Computed values

| crystal | space group | system | theory | remark | result |
|---|---|---|---|---|---|
| non-crystalline SiO2 carrying 4.1 fluorine atoms per nm² of surface | - | surface O atom (bonded to Si, and to Hf of the adsorbate; 0.1 Å below the adsorbate-free surface's top heavy atom) beside reacted Hf(OMe)4 (split into C3H9HfO3 (on O) and CH3O (on Si)), θ = 0.69 nm⁻² | r²SCAN ΔSCF on r²SCAN+rVV10 geometries | its lab check passed, but had no case like this; one small patch, and a learned potential made the glass; the surface is metastable, as it has a lower form; other products may be lower | O 1s XPS peak position on a binding-energy scale zeroed at the adsorbate-free surface's vacuum level and calibrated with one measured line 537.06 eV; O 1s binding energy shift relative to the substrate peak -1.74 eV; ΔBE_initial(O 1s) vs. substrate peak -1.35 eV; final-state component of the O 1s CLS (referenced to the substrate line) -0.39 eV |
| gas-phase dissociation SiF2(NMe2) → SiF2 + NMe2 | - | - | CCSD(T)//ωB97X-D3(BJ) | not checked against measurements | D_0 2.06 eV |
| second intermediate in the aqueous cleavage of the Si-O bond of Si(OH)3-OSiH3 (a cluster model of SiO2) by water | - | 4 further explicit waters, in pure water, associative path; at this point: adduct | ωB97M-V/SMD//B3LYP-D4 | - | Si-O WBO (bond to leaving group) 0.32; intrinsic atomic orbital partial charge on the central silicon atom 1.88 e; IAO charge q(O) of the leaving atom -0.85 e |
| clean TiN(100) surface | - | tricarbonyl(1,3-cyclohexadiene)ruthenium adsorbed on a full inhibitor layer of butylphosphonic acid (bound by BuPO3H2 → PC4H10O3* + ½ H2; 5.6 per nm²), less one molecule per cell,, 1.78 nm² supercell | optB88-vdW//r²SCAN+rVV10 | not checked against measurements | adsorption energy for molecular (undissociated) adsorption, negative if favourable -0.76 eV |
| clean Si(001)-2×1 whose outermost atomic layer is Ge | - | reaction Ga (adatom) + Ge (top layer) → Ga (top layer) + Ge (adatom) (an adatom's exchange into the top layer), 2.36 nm² surface cell | r²SCAN+rVV10 | not checked against measurements | Δ_rE 0.27 eV |
| a-InGaO (In:Ga = 1:5) | - | Ga atom (neighbours O at 1.86, 1.89 and 1.94 Å; nearest metal In at 2.99 Å; 2.01 Å from the defect) with the most spin in its sphere at an O vacancy holding one H (charge 0; as H on metal; the missing O was bonded to 1 In and 2 Ga; nearest metals Ga at 1.8 Å, Ga at 2.0 Å, In at 2.1 Å, Ga at 3.6 Å and Ga at 3.6 Å) | DFT (r2SCAN) | a learned potential made the glass; it may ionize in a larger cell; this form is never the stable one in HSE06 | s contribution to the local spin moment in the PAW sphere 0.189 electrons; p-orbital spin population in the atom's PAW sphere 0.119 electrons; spin-up minus spin-down d occupation in the atom's PAW sphere -0.001 electrons |
| the Σ57 (227)[1-10] symmetric tilt grain boundary in fcc Ir | - | - | RPBE | not checked against measurements; the cut leaves faces that lie above the crystal's plain ones | work of separation into two free surfaces 4.26 J m-2 |
| gaseous MoHF3⁺ | - | doublet, cation of: trifluorohydridomolybdenum | ωB97X-D3(BJ) | - | largest fluorine–molybdenum–hydrogen bond angle 100 degrees |
| amorphous InGaZnO4 cooled from the melt at 3 K/ps | - | Zn atom (neighbours O at 1.95, 1.95, 1.96 and 2.00 Å; nearest metal In at 3.00 Å; 4.76 Å from the defect) at an O vacancy (charge +1; the missing O was bonded to 2 Ga and 1 Zn; nearest metals Ga at 1.8 Å, Zn at 2.0 Å, Ga at 2.6 Å, Ga at 3.0 Å and Zn at 3.5 Å) | LAK on r²SCAN geometries | a learned potential made the glass; this form is never the stable one in HSE06 | s contribution to the local spin moment in the PAW sphere 0.003 electrons; p-orbital spin population in the atom's PAW sphere 0.003 electrons; spin-up minus spin-down d occupation in the atom's PAW sphere 0.004 electrons |
| wurtzite AlN with Zn on 25% of the cation sites and Ta on 12.5% of the cation sites | - | stress-free, one quasi-random Al30Zn12Ta6N48 cell, uniform polarization reversal through the layered hexagonal structure | HSE06 on r²SCAN+rVV10 geometries | - | calculated energy gap (at the transition state) 1.86 eV |
| surface dissociation step CH3C(CH)NCHCHNC(CH3)CH3* + * → CH3C(CH)NCHCHNC(CH2)CH3* + H* on Al/Ni-terminated NiAl(110) | - | - | RPBE//rev-vdW-DF2 | - | E_a from the adsorbed reactant 1.28 eV |
| ZnO (bulk) | P63mc | etch reaction ZnO(s) + 2 HCl(g) + N2H4(g) → ZnCl2(N2H4)(g) + H2O(g) | rev-vdW-DF2//r²SCAN+rVV10 | only r2SCAN+rVV10 has a lab check's verdict | ΔE_rxn per atom removed (overall reaction) -1.05 eV |
| pristine Ru(0001) | - | reaction Ru(cymene)(chd) → Ru(cymene)* + chd* (Ru(cymene)(chd) = (1,3-cyclohexadiene)(p-cymene)ruthenium) at a full inhibitor layer of (dimethylamino)trimethylsilane (bound by SiMe3(NMe2) → SiC5H14N* + ½ H2; 1.9 per nm²), less one molecule per cell,, 1.57 nm² supercell, gas pressure 10 Pa | transition-state theory on rev-vdW-DF2//r²SCAN+rVV10 | not checked against measurements; a spectator ligand has slipped on or left its metal; an unconfirmed saddle; with estimated vibrations | Arrhenius activation energy referenced to the adsorbed state at 250 °C 1.37 eV; decadic logarithm of the rate coefficient in s⁻¹ for reaction out of the adsorbed state at 250 °C -0.1; base-10 logarithm of the reverse rate coefficient in s⁻¹ at 250 °C 3.3; log10 of the forward turnover frequency in s⁻¹ at 250 °C, neglecting the reverse reaction -0.1 |
| near-interface oxygen vacancy in a-HfO2/a-In2O3 | - | 2.0 Å from interface 1 on the amorphous HfO2 side | TASK | one site in one model; one charge is only metastable; a lower structure may be missing; the same calculation in HSE06 missed its lab check | defect level (+2/0) above E_V of a-In2O3 2.66 eV |
| breakdown of Mo(C6H6)(CO)3* into Mo(CO)3* and C6H6* on an Mo(110) surface carrying a preadsorbed O layer of 11.4 atoms per nm² | - | 1.75 nm² cell | rev-vdW-DF2 | this method missed its lab check on clean surfaces' barriers; the layer has a lower arrangement that the search missed; the surface itself rearranges; the layer rearranges into a higher form than its reference, and a lower one may exist; only an estimate, as no saddle converged | E_a,app (from the gas-phase reactant) 0.60 eV |
| diamond-cubic Ge | Fd-3m | P on Ge's site next to interstitial F, at the measured lattice, charge 0, C3v symmetry, local vibrational mode: the highest of 2, 2-fold degenerate | RPBE | the cell may be too small | harmonic wavenumber for a supercell of 64 lattice sites with single-k-point sampling 341 cm⁻¹ |